Crystal; Symmetry; System; Method; Volume per atom [Å^3/atom]
rhombohedral LaLuAl2O6; R32; (0001) biaxial strain, ε = +1.2%; GGA-PBE; 10.9